DFT results

Formula  Case  Theory  Remark  Result
gaseous RhOF2  name: difluorooxorhodium  r²SCAN-D4//ωB97X-D3(BJ)  not checked against measurements; the double hybrid and the other functionals disagree  vertical detachment energy of the anion 3.54 eV
amorphous InGaZnO4  O atom (of a hydroxyl; neighbours Ga at 1.88 Å (which has 4 O), Zn at 2.28 Å (5 O), In at 2.31 Å (3 O); H at 1.021 Å; 1.02 Å from the defect) at interstitial H (charge -1; as a hydroxyl; nearest metals Ga at 2.3 Å, Ga at 2.5 Å, Zn at 2.8 Å, In at 2.9 Å and In at 3.0 Å)  HSE06 ΔSCF on r²SCAN geometries  a learned potential made the glass; it may ionize in a larger cell; metals trap two of the electrons, and in HSE06 such forms are almost never as stable as charge +1; includes a lasting rearrangement of the glass; without the cell's charged background, about 0.2 eV higher per unit of positive charge  O 1s XPS binding energy shift vs. the mean over O atoms in the defect-free film 1.05 eV
N on O's site in amorphous In-Ga-Zn oxide (In:Ga:Zn = 2:1:2)  at an O site originally bonded to Zn at 1.96 Å, In at 2.10 Å, In at 2.18 Å, In at 2.33 Å  DD-PBE0  a learned potential made the glass; not checked against measurements, and a related check on crystals missed; a single hole may be bound too weakly; one site in one model; may include the glass's own relaxation; includes a lasting rearrangement of the glass  effective two-electron correlation energy (U_eff) -0.39 eV
gaseous MoO2  name: molybdenum dioxide  B2GP-PLYP-D3(BJ)//ωB97X-D3(BJ)  not checked against measurements  electron affinity at the fixed neutral geometry 1.55 eV; adiabatic electron affinity 1.87 eV; vertical detachment energy of the anion 2.09 eV